Computed values

Compound & Symmetry & Functional & Calculated band gap [eV] \\
\hline
NaIn2AlCl6 & P-3m1 & r2SCAN+rVV10 & 4.02 \\
Li4RhHfO6 & C2 & hybrid DFT (HSE06) & 1.72 \\